Calculated properties

transition-state theory on HSE06-D3(BJ)//r2SCAN+rVV10 run on amorphous SiO2 surface with an OH density of 4.1 nm⁻², (cyclopentadienyl)tris(dimethylamido)hafnium adsorbed on a full inhibitor layer of HCOOH (bound by HCOOH + OH* → CHO2* + H2O; 4.1 per nm²), less one molecule per cell,, at a gas pressure of 10 Pa, in a 1.45 nm² simulation cell (remark: not checked against measurements; one patch of a glass that a learned potential made; the slab has a lower form; with estimated vibrations) finished: log₁₀ of the equilibrium fractional surface coverage of the undissociated molecule at 250 °C, reactions excluded = -6.2